Crystal  Space group  System  Method  Remark  Result
Rb2CuAuCl2Br4  I4/mmm, #139  at a pressure of 0.5 GPa  GW (G0W0 from HSE06)  -  theoretical smallest direct gap 1.232 eV
YbH4N2  I4_1/amd, #141  -  HSE06 hybrid DFT  4f levels left out  theoretical smallest direct gap 4.071 eV; directionally averaged hole effective mass (harmonic mean) 0.984 mₑ